SevenNet-0 (machine-learned potential) gives NbCoNiSi2 (space group F222) (remark: doubtful: it relaxed to a cell whose proportions differ from the given one's by over 8%) a maximum phonon frequency at Γ (simulation cell) of 524.4 1/cm and an enthalpy of mixing ΔH$_{mix}$ from the I4/mmm end members NbNi$_2$Si$_2$ and NbCo$_2$Si$_2$ of 10.04 meV per atom.
r2SCAN meta-GGA gives monoclinic NaAg$_2$TiF$_7$ (space group Cm, No. 8) a maximum phonon frequency at Γ (simulation cell) of 548.8 1/cm.
rVV10 predicts that monoclinic CoPO$_4$ (cobalt(III) phosphate) (space group C2/m, No. 12) has a maximum phonon frequency at Γ (simulation cell) of 732.5 1/cm.
DFT (PBEsol) predicts that Ti4SiGe3Te4 (space group I-42m) has a maximum phonon frequency at Γ (simulation cell) of 308.5 1/cm and an enthalpy of mixing ΔH$_{mix}$ from the P4/nmm end members TiGeTe and TiSiTe of 6.987 meV per atom.
HSE06 hybrid DFT gives cubic TaNb$_2$ (space group Fd$\bar{3}$m, No. 227) a maximum phonon frequency at Γ (simulation cell) of 348.8 1/cm, a ν (Hill average) of 0.366, a v$_L$ (polycrystal) of 4.987 km/s, a transverse elastic wave velocity in the polycrystal of 2.293 km/s and a Debye temperature derived from elastic moduli of 291.6 K.
DFT (PBEsol) gives monoclinic GeSn$_2$Te$_3$ (space group C2/m, No. 12) a maximum phonon frequency at Γ (simulation cell) of 147.0 1/cm.
DFT (PBEsol) predicts that rhombohedral BaAl$_2$B$_2$O$_7$ (space group R32, No. 155) has a maximum phonon frequency at Γ (simulation cell) of 1276 1/cm.
MACE-MPA-0 (machine-learned potential) gives K4Na4SOSe2 (space group I4mm) a maximum phonon frequency at Γ (simulation cell) of 250.0 1/cm.
DFT (PBEsol) predicts that monoclinic GaAlInBP$_4$ (space group Pm, No. 6) has a maximum phonon frequency at Γ (simulation cell) of 670.6 1/cm and an enthalpy of mixing ΔH$_{mix}$ from the Pm end members GaAl$_2$BP$_4$ and GaIn$_2$BP$_4$ of -7.885 meV per atom.
r2SCAN meta-GGA gives orthorhombic CdZn$_2$SeTe$_2$ (space group Imm2, No. 44) a maximum phonon frequency at Γ (simulation cell) of 196.8 1/cm.
PET-MAD-S 1.6+D3(BJ) (machine-learned potential) predicts that AlTe (space group C2/m) has a maximum phonon frequency at Γ (simulation cell) of 438.1 1/cm.
DFT (PBEsol) gives orthorhombic CsH$_2$P (space group Amm2, No. 38) a maximum phonon frequency at Γ (simulation cell) of 2211 1/cm.
DFT (PBEsol) gives monoclinic Hg$_2$ZnSSe$_2$ (space group Cm, No. 8) a maximum phonon frequency at Γ (simulation cell) of 267.3 1/cm.
HSE06 hybrid DFT predicts that triclinic InGa$_3$S$_2$Se$_4$ (space group P1, No. 1) has a maximum phonon frequency at Γ (simulation cell) of 390.6 1/cm and an enthalpy of mixing ΔH$_{mix}$ from the Imm2 end members Ga$_2$SSe$_2$ and In$_2$SSe$_2$ of 3.656 meV per atom.
r2SCAN meta-GGA predicts that RbK2Nb3O9 (space group P3m1) has a maximum phonon frequency at Γ (simulation cell) of 875.2 1/cm and an enthalpy of mixing ΔH$_{mix}$ from the R3m end members KNbO$_3$ and RbNbO$_3$ of 2.388 meV per atom.
r2SCAN meta-GGA gives tetragonal AlGaSe$_5$ (space group I$\bar{4}$, No. 82) a maximum phonon frequency at Γ (simulation cell) of 383.5 1/cm and an enthalpy of mixing ΔH$_{mix}$ from the I4/m end members Ga$_2$Se$_5$ and Al$_2$Se$_5$ of 1.685 meV per atom.
HSEsol gives Pb2OFBr (space group Cmme) a maximum phonon frequency at Γ (simulation cell) of 452.0 1/cm.
r2SCAN meta-GGA predicts that monoclinic TiO$_2$ (titanium dioxide) (space group C2/m, No. 12) (remark: doubtful: two programs disagree under PBEsol) has a maximum phonon frequency at Γ (simulation cell) of 804.8 1/cm.
PET-OMat-S (machine-learned potential) gives L12 Co$_3$Al a maximum phonon frequency at Γ (simulation cell) of 355.9 1/cm.
DFT (PBEsol) predicts that BaCa2Se2S (space group Imm2) has a maximum phonon frequency at Γ (simulation cell) of 233.0 1/cm.
DFT-LDA predicts that trigonal Be$_6$TeO$_5$ (space group P31m, No. 157) has a maximum phonon frequency at Γ (simulation cell) of 827.5 1/cm.
rigid-ion Morse (force field) predicts that NiO (space group R-3m) (-2.25% uniaxial strain along [11-20], other dimensions held) has a maximum phonon frequency at Γ (simulation cell) of 744.3 1/cm, a strain-induced change in total energy of 5.378 meV per atom and a uniaxial stress σ (positive in tension) of -8.541 GPa.
PET-OMAD-S (machine-learned potential) gives orthorhombic V$_3$Mo$_2$ (space group Fmmm, No. 69) a maximum phonon frequency at Γ (simulation cell) of 278.6 1/cm.
PET-OMat-S (machine-learned potential) gives CsK2Nb3O9 (space group P3m1) a maximum phonon frequency at Γ (simulation cell) of 823.7 1/cm.
DFT (PBEsol) gives NbMo2 (space group Fd-3m) a maximum phonon frequency at Γ (simulation cell) of 366.4 1/cm, a ν (Hill average) of 0.420, a v$_L$ (polycrystal) of 5.556 km/s, a transverse elastic wave velocity in the polycrystal of 2.064 km/s and a Debye temperature derived from elastic moduli of 272.7 K.
r²SCAN+D3(BJ) gives monoclinic Te$_2$SbAsI$_2$ (space group Pm, No. 6) a maximum phonon frequency at Γ (simulation cell) of 201.0 1/cm and an enthalpy of mixing ΔH$_{mix}$ from the P21/m end members TeAsI and TeSbI of 6.162 meV per atom.
PET-OMat-S (machine-learned potential) predicts that tetragonal FeIr$_3$ (space group P4/mmm, No. 123) (+0.75% biaxial strain in the (001) plane) has a maximum phonon frequency at Γ (simulation cell) of 223.5 1/cm, a strain-induced change in total energy of 1.868 meV per atom and an average in-plane stress (tensile positive) of 2.859 GPa.
r²SCAN+D3(BJ) gives monteponite (cadmium oxide) a maximum phonon frequency at Γ (simulation cell) of 435.8 1/cm.
DFT (PBEsol) predicts that tetragonal RbCdF$_2$Br (space group P4mm, No. 99) has a maximum phonon frequency at Γ (simulation cell) of 404.7 1/cm.
MACE-MPA-0 (machine-learned potential) predicts that WVMoCr (space group P4mm) has a maximum phonon frequency at Γ (simulation cell) of 319.1 1/cm and an enthalpy of mixing ΔH$_{mix}$ from the P4mm end members WMo$_2$Cr and WV$_2$Cr of -45.51 meV per atom.
r2SCAN meta-GGA gives orthorhombic Ni$_2$Pd$_7$ (space group Fmmm, No. 69) (remark: doubtful: the run may have ended in a false, metastable or unconverged electronic or spin state) a maximum phonon frequency at Γ (simulation cell) of 219.7 1/cm.
SevenNet-l3i5 (machine-learned potential) predicts that rhombohedral Lu$_2$O$_2$HF (space group R3m, No. 160) has a maximum phonon frequency at Γ (simulation cell) of 1069 1/cm and an enthalpy of mixing ΔH$_{mix}$ from the R$\bar{3}$m end members LuOH and LuOF of 50.78 meV per atom.